1. InP, phosphorus-site carbon, Td configuration in charge state -1: PBEsol at r2SCAN's lattice average distance between the defect C and its 4 neighbouring In atoms in a supercell of 64 lattice sites sampled at a single k-point 2.227 Å